Simulation summary

We ran PBE on tetragonal KRuMnAs2 (potassium ruthenium manganese arsenide) in I-4m2, No. 119 and found that its magnetic moment is 0.5 μB/atom.
We ran PBEsol on monoclinic HfVSe4 (hafnium vanadium selenide) in P2/m, No. 10 ((100) plane strained biaxially by -1.5%) and found that its magnetic moment is 0.2 μB/atom.
When monoclinic Mg3FeRh8O16 (magnesium iron rhodium oxide) in Cm, No. 8 is calculated with PBE+U, the magnetic moment is 0.1 μB/atom.
When CeVO3 in Pm-3m is calculated with PBEsol (remark: doubtful), the magnetic moment is 0.3 μB/atom.